A Cl atom (in Cl5W; bonded to W, and to Hf of the surface) of reacted WCl6 (split into Cl5W (on Hf and O) and Cl (on Hf)) on OH-terminated amorphous HfO$_2$ (6.7 OH nm⁻²) (adsorption density 0.84 nm⁻²) was studied in HSE06 ΔSCF on r2SCAN+rVV10 geometries (remark: its lab check passed, but had no case like this; one small patch, and a learned potential made the glass; other products may be lower), where its Cl 2p3/2 core ionization energy (relative to the vacuum level of the surface with no adsorbate, calibrated using one experimental peak) equals 203.93 eV.
Within r2SCAN with HSE06 band edges, a Fe substitutional on Si (FeSi) in HfSiO$_4$ (I4$_1$/amd, #141) (using elemental reference phases for the atomic chemical potentials) (remark: not checked against measurements) is found to have a formation energy (E$_F$ = E$_g$/2) of 5.13 eV and an energetically most favorable charge state, Fermi level halfway between VBM and CBM of -1 e.
Within r2SCAN+rVV10//rev-vdW-DF2, Co(iPr-amd)2 adsorbed on Si-terminated CoSi2(111) precovered with 6.1 Co per nm² (1.49 nm² cell, iPr-amd: N,N'-diisopropylacetamidinate) (remark: the same calculation in rev-vdW-DF2 missed its lab check on clean surfaces; the program warned about an electronic state; may be bound too weakly, as this method favours another spin) is found to have an adsorption energy E$_{ads}$ (negative = bound) of -3.23 eV.
the short-circuited TiN(111)/wz-Al$_{0.67}$Sc$_{0.33}$N(0001)/TiN(111) heterostructure with each electrode terminated by its Ti plane (8 cation planes thick, ordered alloy with zigzag chains of the rarer cation, rock-salt TiN strained to fit the film, abrupt single-domain model, polarized from bottom to top, with one N vacancy in the layer of cation plane 7 from the bottom, one per 55 Å², neutral cell, planes counted from the interface that the polarization points away from) was studied in r2SCAN+rVV10 (remark: not checked against measurements; the electrode is strained by up to 5.6%), where its out-of-plane polar displacement of cations relative to anions in cation layer 1 equals 0.61 Å, its out-of-plane polar displacement of cations relative to anions in cation layer 2 equals 0.50 Å, its out-of-plane polar displacement of cations relative to anions in cation layer 3 equals 0.51 Å, its out-of-plane polar displacement of cations relative to anions in cation layer 4 equals 0.51 Å, its out-of-plane polar displacement of cations relative to anions in cation layer 5 equals 0.51 Å and its out-of-plane polar displacement of cations relative to anions in cation layer 6 equals 0.51 Å.